DFT results

formula & symmetry & functional & magnetic moment [μB per atom] \\
\hline
Sr₃GeN₃ & R3̄ & HSE06 & 0.00 \\